DFT results

Crystal, Space group, Case, Functional, Remark, Result
bare β-Ga2O3(010), -, "ordered monolayer of the sulfonic acid C12H26O3S (R-SO3H → RSO3* + H*, R = dodecyl, H* on a surface anion), 1.46 molecules per nm², 1 per cell", BEEF-vdW on rev-vdW-DF2 geometries, this kind of calculation missed its lab check; such changes were mostly too negative, "work function shift relative to the uncoated surface, from the vacuum potential step in the absence of band bending -0.63 eV"
TiB2, "P6/mmm, #191", beryllium diffusing interstitially, RPBE on r²SCAN geometries, not checked against measurements; may not be converged with the cell's size, dissolution energy of Be at the rate-limiting saddle point (reference: bulk beryllium) 6.38 eV
hydroxylated α-Al2O3(0001) slab carrying 15.3 bridging OH groups per square nanometre, -, "reaction O-H* + Al(iPr)3 → O-Al(iPr)2* + C3H8 (first ligand exchange), 1.37 nm² cell", r²SCAN+rVV10, the saddle covers only part of the step, change in the slab's outward dipole per supercell on going from the initial surface to the saddle point -0.28 e Å
amorphous GaZnO_x (Ga/Zn = 5/1), -, "O atom (bonded to 3 Ga at 1.87 to 1.91 Å), defect-free, quenched sample 6", r2SCAN meta-GGA, such values missed their lab check; a learned potential made the glass, ¹⁷O quadrupolar coupling constant C_Q 6.37 MHz; EFG asymmetry parameter η 0.22
clean Al(111) surface, -, "C atom (in C6H14N; bonded to H, N and 2 C; one of 2 alike) of the adsorbed product of the step SiH3(NiPr2) → SiH3* + NiPr2*, coverage 0.91 per nm²", r²SCAN ΔSCF on r²SCAN+rVV10 geometries, not checked against measurements; the product may have lower forms, "core-level C 1s binding-energy shift (relative to C bonded to H, N and 2 C in gaseous SiH3(NiPr2), after adding the adsorbate-free surface's work function) -1.82 eV; initial-state part of the C 1s shift (relative to C bonded to H, N and 2 C in gaseous SiH3(NiPr2), after adding the adsorbate-free surface's work function) -0.04 eV; final-state (screening) part of the C 1s shift (relative to C bonded to H, N and 2 C in gaseous SiH3(NiPr2), after adding the adsorbate-free surface's work function) -1.78 eV"
GaN, -, "Si_Ga-Mn_Ga associate, charge +1, spin 2, about Cs symmetry, nucleus: Ga with 4 N at 1.93 to 2.01 Å, 3.13 Å from the atom with the most spin, mean of 2 alike", DD-PBE0 on HSE06 geometries, the isotropic part lacks core polarization, ⁶⁹Ga isotropic hyperfine coupling 12.1 MHz; ⁶⁹Ga anisotropic hyperfine parameter b (A∥ = a + 2b) 0.75 MHz
[Mn(C2H8N2)(OH)(H2O)2]⁺ in aqueous solution, -, "distorted trigonal bipyramidal, sextet, ligand bound by 2 amine N; ligand, in any protonation state: ethylenediamine", ωB97M-V/SMD//B3LYP-D4 with no outer waters, -, Mn IAO atomic charge 1.41 e; intrinsic atomic orbital charge on the ethylenediamine ligand 0.23 e; IAO charge per coordinated H2O (avg.) 0.08 e; net IAO charge on coordinated hydroxide -0.79 e; most positive IAO partial charge among the hydrogen atoms 0.433 e; spin population on Mn 4.78
vacant Si site near the interface between a SiO2 overlayer and Si0.5Ge0.5(001) constrained to the in-plane lattice of Si, -, "4.9 Å into the Si0.5Ge0.5 from interface 1, at a site bonded to 2 Ge + 2 Si", HSE06 hybrid DFT, one site in one model; one charge is only metastable; a nearby site is lower; a lower state of another sort isn't counted; a broken-symmetry spin state; this method missed its lab check, "ET,vert(+1→0) − EV(Si0.5Ge0.5) -0.09 eV; E_rel (q: +1 → 0, after the vertical transition) 0.27 eV; ΔQ = (Σ mi ΔR_i²)^½ between charge states +1 and 0 3.7 amu^½ Å"
amorphous Ga-Zn oxide (Ga:Zn = 1:1), -, "O atom (bonded to 2 Ga and 1 Zn; 3.03 Å from the defect) at an O vacancy (charge +2; the missing O was bonded to 3 Ga; nearest metals Ga at 1.8 Å, Ga at 2.2 Å, Ga at 2.5 Å, Zn at 2.9 Å and Zn at 3.8 Å)", LAK on r²SCAN geometries, such values missed their lab check; a learned potential made the glass; includes a lasting rearrangement of the glass, ¹⁷O quadrupolar coupling constant C_Q -4.39 MHz
diffusion of the pair of substitutional Cl and a vacancy on Ni sites along the coincidence interface of NiAl(110) with Si-terminated 3C-SiC(111), -, "matched at 10:14 surface cells, rotated by 10.9°, SiC strained by 1.4% and -0.6%", RPBE, the same calculation in r2SCAN missed its lab check; an idealized interface; a path might leave an antisite behind, "migration barrier along [001] 3.12 eV; migration barrier along [1-10] 2.95 eV; minimum migration barrier over directions, relative to the bulk value 0.37 eV; migration barrier in the easiest direction minus the bulk's, plus the segregation energy -2.05 eV"
cubic Y2O3, Ia-3, "Sn on Y's site, on the Y site with 6 O neighbours at a mean 2.28 Å, net spin 0 μB at charge -1 and 1 μB at charge -2", DD-r²SCAN, one charge is never the lowest (negative U); the host also self-traps holes; such values missed their lab check, "Eem for hole capture at q = -2 (vertical, if radiative) 4.50 eV"
the reaction AlH(CH3)2* → AlH(CH3)* + CH3* on Al/Sc-terminated Al3Sc(111) precovered with 10.3 Sc per nm², -, 1.16 nm² cell, rev-vdW-DF2, the program warned about an electronic state; further bonds break past the saddle, "d(Al–C) at the transition state for the bond being cleaved 2.61 angstrom; abs(ν_imag) at the TS, rigid slab 153 cm-1; net adsorbate charge at the transition state from Bader analysis -1.93 e; zero-point energy correction to the forward activation energy -0.08 eV"
HfSiO4, "I41/amd, #141", "V_O-P_Si associate, charge 0, spin 1/2, about Cs symmetry, nucleus: Hf with 7 O at 2.11 to 2.28 Å, 3.58 Å from the atom with the most spin", r²SCAN on HSE06 geometries, this charge is never the stable one, integrated spin magnetization in the atom's Voronoi volume 0.198 electrons
B3-type ZnO with cation-site occupancies of 4.17% Li and 4.17% B, -, "stress-free, one quasi-random Zn44Li2B2O48 cell", r2SCAN meta-GGA, not checked against measurements, unit-cell parameter a 4.500 angstrom
the gas-phase protolysis InF3 + CH3C(O)OH → In(CH3C(O)O)F2 + HF, -, -, transition-state theory with Eckart tunneling on ωB97M-V//ωB97X-D3(BJ), "this method missed its lab check on rates; in ωB97M-V at 300 °C it's limited by collisions, so only an upper bound; overstated, as the saddle lies below the reactants", log10 of the per-collision reaction probability at 100 °C in the high-pressure limit 0.0; log10 of the per-collision reaction probability at 200 °C in the high-pressure limit 0.0; log10 of the per-collision reaction probability at 300 °C in the high-pressure limit 0.0; log10 of the per-collision reaction probability at 400 °C in the high-pressure limit 0.0
amorphous In-Ga-Zn oxide (In:Ga:Zn = 1:1:2), -, "O atom (neighbours Ga at 1.85 Å (which has 4 O), Ga at 1.87 Å (4 O), Zn at 1.89 Å (4 O); 3.71 Å from the defect) at an O vacancy (charge 0; the missing O was bonded to 2 Ga and 1 Zn; nearest metals Zn at 1.5 Å, Ga at 1.8 Å, Ga at 2.1 Å, Zn at 3.1 Å and Zn at 3.3 Å)", r²SCAN with a full core hole, such values missed their lab check; a learned potential made the glass; includes a lasting rearrangement of the glass, "ΔE_onset (O K-edge XAS, relative to the same atom without the defect) -0.08 eV; shift of the intensity-weighted mean energy of the O K-edge absorption vs. the same atom with the defect absent 0.37 eV"